Computed values

Formula; Space group; Case; Method; Remark; Result
adsorbate-free Ru(0001); -; band of the up-and-down vibration of H bonded to three Ru (one mode per cell) at the reacting site before the step F* + H* → HF (earlier: HF dissociates at a bond to H), A_cell = 1.0 nm²; rev-vdW-DF2; not checked against measurements; per-cell infrared absorption intensity for light polarized normal to the surface 0.2 km/mol
SiO2 on Si0.75Ge0.25(110) strained to Si; -; Si dangling bond (backed by three Si, a centre of the Pb family) near the interface, 0.9 Å into the Si0.75Ge0.25 from interface 1, total charge 0, reaction: Si-H → bare Si + H in a nearby bond; HISS + transition-state theory with a kT/h prefactor; "one path at one site in one model; the same calculation in HSE06 missed its lab check"; "common logarithm of the forward rate coefficient in s⁻¹, with zero-point correction, at 125 °C -23.7; common logarithm of the forward rate coefficient in s⁻¹, with zero-point correction, at 400 °C -8.5; log10 k_r (s⁻¹, ZPE-corrected, T = 125 °C) 1.8; log10 k_r (s⁻¹, ZPE-corrected, T = 400 °C) 6.5"
pristine InP (110) facet; -; "C atom (bonded to 3 H and Si; one of 6 alike) of intact adsorbed SiMe3(NHSiMe3), 0.68 nm⁻² coverage"; r2SCAN ΔSCF on r2SCAN+rVV10 geometries; not checked against measurements; "core-level C 1s binding-energy shift (relative to C bonded to 3 H and Si in gaseous SiMe3(NHSiMe3)) 0.05 eV; initial-state part of the C 1s shift (relative to C bonded to 3 H and Si in gaseous SiMe3(NHSiMe3)) 1.18 eV; final-state (screening) part of the C 1s shift (relative to C bonded to 3 H and Si in gaseous SiMe3(NHSiMe3)) -1.13 eV"
H-free amorphous silicon oxycarbide with 9 at.% C (Si42C10O64 model); -; reaction Si-O + HBr → Si-Br + H-O of one molecule with one Si-O bond, single site chosen for a low-energy transition state: bond length 1.65 Å, Si under attack with 3 O and 1 C neighbors, departing O with 2 Si neighbors and a bond angle of 92°; transition-state theory on r2SCAN+rVV10; "not checked against measurements; the glass is a bond-switching model; may be several orders of magnitude too high; the highest of 2 saddles; no tunnelling or back reaction"; "log₁₀ k (k in s⁻¹, from the reactant complex, 25 °C) 3.9; log10 of the reaction rate per bond in s⁻¹ at 25 °C, in equilibrium with the gas at 1 bar 3.9"
amorphous form of In2O3; -; "O atom (bonded to 4 In; 3.26 Å from the defect) at interstitial H (charge +1; as a hydroxyl; nearest metals In at 2.6 Å, In at 2.6 Å, In at 2.6 Å, In at 2.7 Å and In at 2.8 Å)"; r2SCAN meta-GGA; "not checked against measurements; a learned potential made the glass; without the cell's charged background, about 0.2 eV higher per unit of positive charge; with the core hole its sign may differ"; "O 1s BE shift (initial state only) vs. mean O BE of the defect-free film -0.09 eV; O 1s BE shift (initial state only, same atom, defective minus pristine) 0.14 eV"
HF-assisted peracetic acid oxidation of the Si–H bond in SiH2(SiH3)-H in water (Si cluster model); -; 1 mol dm⁻³ preassociated etchant, 3 further water molecules treated explicitly, oxidation in one elementary step; ωB97M-V/SMD//B3LYP-D4; this method missed its lab check; "free energy of the pre-reaction complex with respect to the isolated reactants at 25 °C 28.8 kJ/mol; ΔG_TS relative to separated reactants, Si-O formation, H-O formation, Si-H scission, O-O scission and H transfer, 25 °C 139.4 kJ/mol; ΔG of the product complex vs. separated reactants (25 °C) -391.3 kJ/mol"
2H-MoTe2 (P63/mmc) with S on 6.25% of the Te sites (1.6×10²¹ cm⁻³); -; bulk layered crystal, periodic array of neutral dopants, at the undoped r2SCAN+rVV10 lattice, no spin-orbit coupling; r2SCAN on r2SCAN+rVV10 geometries; not checked against measurements; "energy shift of the top of the valence band on doping, with the cores of the host atoms lined up 0.070 eV; fraction of spectral weight preserved at the valence band edge 93 %; S character of the VBM 4.0 %"
divanadium nitride; P-31m, trigonal; interstitial Pd diffusion; r2SCAN meta-GGA; -; "Bader charge on Pd in the most stable configuration -1.38 e; local magnetic moment on Pd in the most stable configuration 0 Bohr magnetons; relaxation volume in the lowest-energy state 19.7 Å^3; shortest Pd-V distance in the lowest-energy state 2.24 Å"
ordered AlSb0.125As0.875; F-43m, cubic; interstitial B (B_i), ordered alloy; r2SCAN with HSE06 band edges; "a lower state may be missing; a charge may not be stable"; "zero-phonon line energy E_ZPL for capture of a hole by the defect with charge 0 1.28 eV; structural relaxation energy after a defect of charge 0 captures a hole 0.90 eV"
AlH(CH3) on RuAl(100), Al termination, precovered with 2.5 (EtCp) per nm²; -; lateral cell area: 1.61 nm²; rev-vdW-DF2; "the layer rearranges into a higher form than its reference, and a lower one may exist; the search may have missed a lower arrangement of the layer"; "shortest Al(adsorbate)–Al(surface) bond length 2.56 Å; shortest interfacial Al–Ru bond, adsorbate Al to surface Ru 2.60 Å; shortest interfacial H–Al bond, adsorbate H to surface Al 1.74 Å; aluminum–carbon bond length in the adsorbate 2.03 Å; carbon–hydrogen bond length in the adsorbate 1.10 Å; aluminum–hydrogen bond length in the adsorbate 1.76 Å"
cleavage of SiH3CH3* into SiH2CH3* + H* on a Mo3Si(110) slab terminated by Si and pre-covered by 7.4 CH3 per nm²; -; lateral cell area: 1.35 nm²; optB88-vdW//rev-vdW-DF2; "the same calculation in rev-vdW-DF2 missed its lab check on clean surfaces' barriers; the layer has a lower arrangement that the search missed; the layer rearranges into a higher form than its reference, and a lower one may exist"; difference in gas-referenced transition-state energy between the covered and clean surfaces (covered − clean) 1.03 eV
alpha-quartz silicon dioxide; -; pair made of interstitial F and a N atom occupying an O lattice site (F_i–N_O), net magnetization 1 μB (q = -1), 0 μB (q = -2); HISS; "it has rearranged away from the named sites; the pair isn't bound at some charges; this method missed its lab check"; "(-1/-2) double acceptor level above the valence band 5.54 eV; (-1/-2) double acceptor level below the conduction band 3.43 eV"
CH2CCH* on Al/Cu-terminated η2-CuAl(001), Miller indices in the b < c < a setting; -; -; rev-vdW-DF2; -; "net QTAIM charge on the adsorbate -1.98 e; ΔΦ_ads at an area of 1.23 nm² per adsorbate 0.06 eV; highest harmonic vibrational frequency of the adsorbate 3029 cm^-1"
unsupported (100) nanosheet comprising 6 cationic layers of orthorhombic Pca21-Hf0.5Zr0.5O2; -; P along the c axis, layer-ordered Hf/Zr with one cation species per plane, (1×2) in-plane cell, bare surfaces, 1 Ba on Hf sites and 1 O vacancy per 51 Å², dopants at the film centre; one-shot HSE06 on r2SCAN+rVV10 orbitals and geometries; "not checked against measurements; the k-mesh can miss a band edge"; "surface ionization energy, face with the higher undoped-film vacuum level 7.74 eV; ionisation energy at the face with the lower vacuum level before doping 8.41 eV; electron affinity on the side that had the higher vacuum level in the undoped film 2.87 eV; EA of the face with the lower vacuum level before doping 3.54 eV; calculated E_gap (counting any surface states) 4.9 eV"
short-circuited VN(111)/GaN(0001)/VN(111) capacitor with a wurtzite film and N-terminated electrodes; -; single-domain film of 8 cation layers, sharp interfaces, rocksalt VN electrodes strained to the film lattice; PBEsol on r2SCAN+rVV10 geometries; "the same calculation in HSE06 missed its lab check; an electrode reconstructed; sensitive to spin; in GaN, electron barriers came out too high and hole barriers too low"; "E_C − E_F at the interface that the polarisation points away from 0.64 eV; electron Schottky barrier height with polarization pointing toward the interface 0.88 eV; hole barrier height for polarization directed away from the interface 1.28 eV; φ_Bp at the interface where P points from the film into the electrode 1.04 eV"
reaction Ni(iPr-dad)2(g) + 2 H2(g) → Ni(s) + 4 C2H4(g) + 4 HCN(g) + 4 CH4(g); -; iPr-dad: 1,4-diisopropyl-1,4-diazabutadiene; ωB97M(2) with measured sublimation enthalpies; the same calculation in ωB97M-V missed its lab check; 298 K reaction enthalpy 4.73 eV